{"compound": "O vacancy near the SiO2/Al0.25Ga0.75N interface, polar faces of Al0.25Ga0.75N", "system": "5.9 Å into the amorphous SiO2 from interface 1, the metal face, (0001), of Al0.25Ga0.75N against SiO2, total charge 0, reaction: among the atoms of Si-Si + a free H atom, a step that forms Si-H", "method": "HSE06", "remark": "one path at one site in one model; not checked against measurements", "final-state energy relative to the neutral site and a free H atom [eV]": -3.10}